First-principles data

Formula  Symmetry  Case  Theory  Remark  Result
4H-silicon carbide  -  C(Si)-V(Si) associate, Si h site and Si k site, spin polarization 2 μB at q=0, 3 μB at q=-1, metastable atomic arrangement at q=0  DD-r2SCAN + one-dimensional multiphonon theory with HSE06 coupling  may be a broken-symmetry spin state; the spin is unsure; other routes probably dominate; such values missed their lab check badly, and real capture can be far faster  hole capture cross-section σp at 300 K via direct multiphonon emission, defect charge q = -1 before capture 4.6e-21 cm²
hexagonal gallium nitride  -  Cd(Ga)-V(Ga) associate, spin-polarized, total moment 2 μB at charge state -2 and 1 μB at charge state -3  HISS + one-dimensional multiphonon theory with HSE06 coupling  the pair isn't bound at some charges; from an extrapolated curve; other routes probably dominate; such values missed their lab check badly, and real capture can be far faster  hole capture cross-section σp at 300 K via direct multiphonon emission, defect charge q = -3 before capture 4.5e-24 cm²
cubic Y2O3  Ia-3  Al on Y's site, on the Y site with 6 O neighbours at a mean 2.28 Å, net spin 2 μB at charge +2 and 1 μB at charge +1  r2SCAN + one-dimensional multiphonon theory with HSE06 coupling  one charge would lose its carrier to a band; the host also self-traps holes; from an extrapolated curve; such values missed their lab check badly, and real capture can be far faster  hole capture cross-section σp at 300 K via direct multiphonon emission, defect charge q = +1 before capture 2.2e-22 cm²
beta-Ga2O3  C2/m  F on O's site next to a vacancy of Ga, on the Ga site with 4 O neighbours at a mean 1.84 Å and the O site with 3 Ga neighbours at a mean 1.91 Å, net spin 3 μB at charge +1 and 2 μB at charge 0, in a metastable form at charge 0  HISS + one-dimensional multiphonon theory with HSE06 coupling  the spin is unsure; from an extrapolated curve; other routes probably dominate; such values missed their lab check badly, and real capture can be far faster  direct NMP electron capture cross section, 300 K, charge state +1 2.1e-22 cm²
zincblende zinc selenide  F-43m  Se(Zn), spin-polarized, total moment 1 μB at charge state +1 and 0 μB at charge state 0  HISS + one-dimensional multiphonon theory with HSE06 coupling  from an extrapolated curve; such values missed their lab check badly, and real capture can be far faster  hole capture cross-section σp at 300 K via direct multiphonon emission, defect charge q = 0 before capture 6.8e-16 cm²
orthorhombic hafnium oxide  Pca21  C(O), O site, CN = 3 (Hf), d_avg = 2.10 Å, M = 1 μB (q = +1), 0 μB (q = 0), metastable at q = +1  HSE06 + one-dimensional multiphonon theory  other routes probably dominate; depends on where the coupling is taken; such values missed their lab check badly, and real capture can be far faster  direct NMP electron capture cross section, 300 K, charge state +1 5.6e-23 cm²; direct NMP electron capture cross section, 150 K, charge state +1 4.6e-24 cm²; direct NMP electron capture cross section, 450 K, charge state +1 8.9e-22 cm²; direct multiphonon rate coefficient for electron capture at T = 300 K into the defect with initial charge q = +1 4.7e-16 cm³/s; apparent activation energy for thermally activated electron capture, from σn(T) near 300 K, capture at charge +1 0.15 eV
β-silicon nitride  -  Si(N)-H(i) associate, N site, CN = 3 (Si), d_avg = 1.74 Å, M = 1 μB (q = -1), 0 μB (q = -2), metastable at q = -2  r2SCAN + one-dimensional multiphonon theory with HSE06 coupling  one charge is never the lowest (negative U); the pair isn't bound at some charges; depends on where the coupling is taken; such values missed their lab check badly, and real capture can be far faster  direct NMP electron capture cross section, 300 K, charge state -1 1.5e-17 cm²
monoclinic IGZO  P2/m  Al(Zn)-Li(Zn) associate, cation-ordered structure, total magnetic moment 1 μB for q = +1 and 0 μB for q = 0  HSE06 + one-dimensional multiphonon theory  other routes probably dominate; such values missed their lab check badly, and real capture can be far faster  direct NMP electron capture cross section, 300 K, charge state +1 1.4e-20 cm²; direct NMP electron capture cross section, 150 K, charge state +1 1.1e-21 cm²; direct NMP electron capture cross section, 450 K, charge state +1 1.2e-19 cm²; direct multiphonon rate coefficient for electron capture at T = 300 K into the defect with initial charge q = +1 3.3e-13 cm³/s; apparent activation energy for thermally activated electron capture, from σn(T) near 300 K, capture at charge +1 0.13 eV
diamond cubic silicon  -  Cd(Si), spin-polarized, total moment 1 μB at charge state -1 and 0 μB at charge state -2  HISS + one-dimensional multiphonon theory with HSE06 coupling  such values missed their lab check badly, and real capture can be far faster  direct NMP electron capture cross section, 300 K, charge state -1 1.2e-18 cm²
rutile tin dioxide  P42/mnm  Ni(Sn), spin-polarized, total moment 3 μB at charge state -1 and 2 μB at charge state -2  HISS + one-dimensional multiphonon theory with HSE06 coupling  the spin is unsure; other routes probably dominate; such values missed their lab check badly, and real capture can be far faster  direct NMP electron capture cross section, 300 K, charge state -1 6.2e-23 cm²; hole capture cross-section σp at 300 K via direct multiphonon emission, defect charge q = -2 before capture 1.3e-18 cm²
monoclinic zirconia  -  Pt(Zr), spin-polarized, total moment 2 μB at charge state +2 and 1 μB at charge state +1  HSE06 + one-dimensional multiphonon theory  the same atoms are lower as another defect; the host also self-traps holes; other routes probably dominate; such values missed their lab check badly, and real capture can be far faster  hole capture cross-section σp at 300 K via direct multiphonon emission, defect charge q = +1 before capture 3.1e-20 cm²; hole capture cross-section σp at 150 K via direct multiphonon emission, defect charge q = +1 before capture 3.1e-21 cm²; hole capture cross-section σp at 450 K via direct multiphonon emission, defect charge q = +1 before capture 1e-19 cm²; direct multiphonon rate coefficient for hole capture at T = 300 K into the defect with initial charge q = +1 2e-13 cm³/s; Ea of the hole-capture cross-section σp(T) around 300 K (initial charge state q = +1) 0.08 eV
α-quartz germanium dioxide  -  P(Ge), spin-polarized, total moment 1 μB at charge state 0 and 0 μB at charge state -1  HSE06 + one-dimensional multiphonon theory  one charge is never the lowest (negative U); near or past the s-wave limit, so it only shows fast capture; such values missed their lab check badly, and real capture can be far faster  direct NMP electron capture cross section, 300 K, charge state 0 1.4e-13 cm²; direct NMP electron capture cross section, 150 K, charge state 0 2.1e-13 cm²; direct NMP electron capture cross section, 450 K, charge state 0 9.9e-14 cm²; direct multiphonon rate coefficient for electron capture at T = 300 K into the defect with initial charge q = 0 2.5e-06 cm³/s; apparent activation energy for thermally activated electron capture, from σn(T) near 300 K, capture at charge 0 -0.02 eV
wurtzite aluminum nitride  -  Be(Al)-V(N) associate, spin-polarized, total moment 1 μB at charge state +1 and 0 μB at charge state 0  HISS + one-dimensional multiphonon theory with HSE06 coupling  such values missed their lab check badly, and real capture can be far faster  hole capture cross-section σp at 300 K via direct multiphonon emission, defect charge q = 0 before capture 9.6e-19 cm²
h-boron nitride  P63/mmc  H(i), spin-polarized, total moment 1 μB at charge state 0 and 0 μB at charge state -1  HSE06 + one-dimensional multiphonon theory  one charge is never the lowest (negative U); from an extrapolated curve; such values missed their lab check badly, and real capture can be far faster  direct NMP electron capture cross section, 300 K, charge state 0 2.4e-20 cm²; direct NMP electron capture cross section, 150 K, charge state 0 8.8e-21 cm²; direct NMP electron capture cross section, 450 K, charge state 0 9.6e-20 cm²; direct multiphonon rate coefficient for electron capture at T = 300 K into the defect with initial charge q = 0 2.6e-13 cm³/s; apparent activation energy for thermally activated electron capture, from σn(T) near 300 K, capture at charge 0 0.07 eV
HZO  Pc  C(O)-H(i) associate, O site, 1 Hf + 2 Zr neighbours at a mean 2.11 Å, net moment 0 μB at charge +3 and 1 μB at charge +2, metastable form at charge +2  DD-r2SCAN + one-dimensional multiphonon theory with HSE06 coupling  it has rearranged away from the named sites; one charge is never the lowest (negative U); the carrier changes its orbital on the way; from an extrapolated curve; near or past the s-wave limit, so it only shows fast capture; such values missed their lab check badly, and real capture can be far faster  direct NMP electron capture cross section, 300 K, charge state +3 1e-12 cm²
zincblende gallium arsenide  -  O(As)-V(As) associate, N↑ − N↓ equivalent to 0 μB at q = +2 and 1 μB at q = +1, higher-lying local minimum at q = +2  HISS + one-dimensional multiphonon theory with HSE06 coupling  one charge is never the lowest (negative U); from an extrapolated curve; such values missed their lab check badly, and real capture can be far faster  hole capture cross-section σp at 300 K via direct multiphonon emission, defect charge q = +1 before capture 1.5e-15 cm²